First-principles data

| Crystal | Symmetry | Case | Method | Remark | Smallest-magnitude principal value of the ²⁹Si hyperfine tensor [MHz] | ²⁹Si hyperfine parameter A$_{2}$ (principal values ordered by magnitude) [MHz] | ²⁹Si principal hyperfine coupling constant of largest magnitude [MHz] |
|---|---|---|---|---|---|---|---|
| diamond cubic Si | Fd-3m | B on Si's site next to Te on Si's site, charge 0, spin 1/2, about Cs symmetry, nucleus: Si with 3 Si at 2.33 to 2.34 Å and 1 Te at 2.66 Å, with the most spin, mean of 2 alike | HSE06 | the cell is far too small for this state; sensitive to the k-mesh; the isotropic part lacks core polarization | -0.90 | -0.93 | -26.8 |